DFT results

Si-O bond rupture in Si(OH)F2-OH by HF accompanied by H3PO4 in aqueous solution, 3 additional explicit water molecules, 1 M preassociated etchant, associative pathway
functional: ωB97M-V/C-PCM//B3LYP-D4
remark: this method missed its lab check; a structure keeps a stray imaginary mode
ΔG(TS3, Si–O cleavage) vs. separated reactants at 25 °C: 28.3 kJ mol⁻¹

clean Ru(0001) surface, C atom (bonded to 3 H and C; one of 6 alike) of intact adsorbed 2,2,6,6-tetramethyl-3,5-heptanedione (enol), θ = 0.63 nm⁻²
functional: r²SCAN ΔSCF on r²SCAN+rVV10 geometries
remark: its lab check passed, but had no case like this
BE(C 1s) relative to the Fermi edge with single-line experimental calibration: 283.99 eV

ordered Hf0.5Zr0.5O2 (Pc, monoclinic), Ta-on-Hf substitution, polar orthorhombic phase, Hf and Zr in alternate (001) planes, charge 0, spin 1/2, about C1 symmetry, nucleus: Zr with 7 O at 2.04 to 2.26 Å, 3.46 Å from the atom with the most spin
functional: DD-PBE0 on HSE06 geometries
remark: hardly checked against measurements for such a metal; the isotropic part lacks core polarization
⁹¹Zr dipolar hyperfine term T (A∥ = a_iso + 2T): -0.40 MHz

N vacancy near the interface of Si3N4 on the polar faces of Al0.25Ga0.75N, 1.5 Å into the amorphous Si3N4 from interface 1, the metal face, (0001), of Al0.25Ga0.75N against Si3N4, at a site bonded to 1 Ga + 2 Si, Fermi level at the VBM of Al0.25Ga0.75N, against N2 molecules
functional: HISS
remark: one site in one model; the defect moves or rebonds away from this site; not converged with the cell's size; not checked against measurements
defect formation energy E_f for q = +1: -0.52 eV
defect formation energy E_f for q = 0: 2.76 eV
defect formation energy E_f for q = -1: 5.48 eV